We ran DFT-PBEsol on the (111) surface plane of AlIr₂Ti₃O (Fd-3m) and found that its E_surf is 2.34 J/m^2.